When SnSH$_{2}$ in No. 8 (on the lattice of GeSH2) is calculated with r²SCANh, the theoretical E$_{g}$ is 2.68 eV.
When Nb$_{5}$C$_{2}$N$_{3}$ in No. 187 is calculated with GGA-PBEsol, the min. optical phonon freq. at Γ (imag. as negative) is 100.2 cm-1, the phonon-limited basal-plane resistivity at 300 K is 13.39 uOhm cm, the ρ$_{ph}$(300 K) along c is 118.3 uOhm cm, the electron-phonon coupling constant λ is 0.268 and the 300 K electron mean free path is 7.358 nm.
We ran DFT-LDA on Sn$_{2}$Ge$_{3}$C in No. 156 (-1.2% biaxial strain in the (10-10) plane) and found that its near-Fermi-level density of states (DOS, window half-width ≈ 0.2 eV) is 0.120 states/eV per atom.
When MoZn$_{2}$Al in No. 123 is calculated with DFT-LDA (remark: doubtful: it includes the strain energy of another functional's geometry), the formation energy from the elements is -0.10 eV/atom.
When Ca2GaAl in R3m is calculated with rVV10+SOC, the theoretical E$_{g}$ is 0.00 eV.
We ran r²SCAN on InB$_{3}$AsPSb$_{2}$ in No. 1 and found that its crystal density is 5.591 g/cc, its mean NN distance is 2.152 Å, its unit-cell parameter a is 5.314 Å, its lattice constant b is 5.335 Å, its length of lattice vector c is 6.348 Å and its average distance from P to its 3 nearest neighbors is 2.028 Å.
In the lab, Ta2Al (P42/mnm) shows a formation enthalpy of -34.2 kJ/mol (298 K, Knudsen effusion mass spectrometry). When Ta2Al in P-62m is calculated with RPA@r²SCAN, the formation energy from the elements is -0.07 eV/atom.
We ran GGA-PBEsol on Ca$_{6}$Se$_{5}$ in No. 12 and found that its K$_{0}$ is 44 GPa.
We ran HSE on Ag$_{2}$InAlS$_{2}$Se$_{2}$ in No. 1 and found that its volume per atom is 24.7 A^3/atom.
We ran DFT-LDA on AgRhS$_{2}$ in No. 156 (remark: doubtful: it includes the strain energy of another functional's geometry) and found that its formation energy from the elements is -0.36 eV/atom.
When vanadium diphosphide in No. 12 (+0.8% uniaxial strain along [001]) is calculated with r²SCAN, the min. optical phonon freq. at Γ (imag. as negative) is 224.6 cm-1.
When LuSc$_{3}$GaN$_{5}$ in No. 160 is calculated with r²SCAN (remark: doubtful), the average κ$_{L}$ at 300 K is 6.393 W m-1 K-1, the lattice thermal conductivity perpendicular to the c axis at 300 K is 7.690 W m-1 K-1, the phonon thermal conductivity along the c-axis at 300 K is 3.799 W m-1 K-1 and the direction-averaged lattice contribution to the thermal conductivity at 300 K with every element isotopically pure is 6.408 W m-1 K-1.
We ran GGA-PBEsol on Hf$_{3}$SnO$_{8}$ in No. 71 and found that its volume per atom is 12.4 A^3/atom.
When Nb$_{2}$Mn$_{3}$Si in No. 166 is calculated with mBEEF (remark: doubtful: it includes the strain energy of another functional's geometry), the formation energy from the elements is -0.21 eV/atom.
When CuNiO$_{2}$ in No. 12 (+0.5% biaxial strain in the (001) plane) is calculated with DFT-LDA, the near-Fermi-level density of states (DOS, window half-width ≈ 0.2 eV) is 0.363 states/eV per atom, the ⟨v$_{F}$⟩ is 2.343 10⁵ m/s, the spin polarization P close to the Fermi level is 51.15 % and the largest atomic spin magnetic moment is 1.009 μ_B.
We ran HSE on LaSnSbO6 in P312 and found that its volume per atom is 14.2 A^3/atom.